Simulation summary

MgHfZrCu (P4mm) was studied in r2SCAN, where its ΔHf equals -0.1 eV per atom.

Li₇TcO₆ (lithium technetium oxide) (R3, #146) was studied in r2SCAN, where its ΔHf equals -2.0 eV per atom.

Within r2SCAN, Li₄NAt (Pbcm, #57) is found to have a ΔHf of -0.7 eV per atom.

La₉CSb₅O₄ (P4/n, #85) was studied in r2SCAN+rVV10, where its ΔHf equals -2.2 eV per atom.